Task: estimate the r²SCAN result for Ba5Cu2In (space group I4/mcm).
Answer: ε″ (interband, 3 eV) 5.0 and ε″ (interband, 5 eV) 3.1